At the MS-B86bl level, LiNbRhGa intermetallic (space group No. 216) shows a volume of 14.2 Å³/atom.